{"formula": "ordered Sn0.125Si0.875", "sg": "Amm2, no. 38", "case": "+1% biaxial strain in the (001) plane", "xc": "GFN1-xTB (tight binding)", "strain energy [meV/atom]": 1.650, "average in-plane normal stress (+ tensile, − compressive) [GPa]": 1.131}
{"formula": "Mg2CdZnO4", "sg": "C2/m, no. 12", "case": "+2% biaxial strain in the (100) plane", "xc": "HSE06+D3(BJ)-ATM", "remark": "doubtful: it includes the strain energy of another functional's geometry", "strain energy [meV/atom]": 14.65}
{"formula": "3R-indium monoselenide", "case": "+3% uniaxial strain along [0001]", "xc": "r²SCAN+D3(BJ)-ATM", "strain energy [meV/atom]": 1.808, "σ (uniaxial, tension positive) [GPa]": 0.600}
{"formula": "BeSO4", "sg": "I-4", "case": "-1% uniaxial strain along [110]", "xc": "PBEsol", "strain energy [meV/atom]": 0.393, "σ (uniaxial, tension positive) [GPa]": -0.533}
{"formula": "zinc metastannate", "sg": "C2/m, no. 12", "case": "+1.6% biaxial strain in the (100) plane, other dimensions held", "xc": "PET-OMat-S (machine-learned potential)", "strain energy [meV/atom]": 5.400, "average in-plane normal stress (+ tensile, − compressive) [GPa]": 4.074}
{"formula": "FeNiSi2O6", "sg": "R-3, no. 148", "case": "+1% biaxial strain in the (0001) plane", "xc": "MACE-MPA-0 (machine-learned potential)", "strain energy [meV/atom]": 1.850, "average in-plane normal stress (+ tensile, − compressive) [GPa]": 2.628}
{"formula": "Ge2Si", "sg": "I-4m2, no. 119", "case": "-2% biaxial strain in the (110) plane", "xc": "LDA", "strain energy [meV/atom]": 8.293, "average in-plane normal stress (+ tensile, − compressive) [GPa]": -3.154}
{"formula": "ScAlIn2O6", "sg": "R3, no. 146", "case": "+2.4% biaxial strain in the (10-10) plane", "xc": "r²SCAN", "strain energy [meV/atom]": 11.71, "average in-plane normal stress (+ tensile, − compressive) [GPa]": 7.104}
{"formula": "Cd4SSeTe2", "sg": "R3m", "case": "+3% biaxial strain in the (0001) plane", "xc": "Stillinger-Weber (force field)", "strain energy [meV/atom]": 15.54, "average in-plane normal stress (+ tensile, − compressive) [GPa]": 2.713}
{"formula": "CoZnO2", "sg": "P3m1, no. 156", "case": "-3% biaxial strain in the (0001) plane", "xc": "rigid-ion Morse (force field)", "remark": "not the ground state", "strain energy [meV/atom]": 12.63, "average in-plane normal stress (+ tensile, − compressive) [GPa]": -6.006}
{"formula": "Ge2Bi2Te5", "sg": "R3m", "case": "+1% biaxial strain in the (0001) plane, other dimensions held", "xc": "rev-vdW-DF2", "strain energy [meV/atom]": 1.552, "average in-plane normal stress (+ tensile, − compressive) [GPa]": 0.838}
{"formula": "niobium dioxide", "sg": "C2/m, no. 12", "case": "+0.75% biaxial strain in the (001) plane", "xc": "PBE", "strain energy [meV/atom]": 1.566, "average in-plane normal stress (+ tensile, − compressive) [GPa]": 2.727}